| formula | space group | case | functional | result |
|---|---|---|---|---|
| ZrO2 | Pca21 | Rh on Zr's site | DFT (r2SCAN) | r_min(Rh–O), charge state q = +3 1.86 Å; off-center distance of the Rh dopant, charge state +3 0.12 Å; r_min(Rh–O), charge state q = +2 1.86 Å; off-center distance of the Rh dopant, charge state +2 0.34 Å; r_min(Rh–O), charge state q = -1 2.02 Å; off-center distance of the Rh dopant, charge state -1 0.36 Å |
| rhombohedral ZnInGaO4 | R3m, #160 | Rh_Ga | DFT (r2SCAN) | r_min(Rh–O), charge state q = -1 2.04 Å; off-center distance of the Rh dopant, charge state -1 0.25 Å |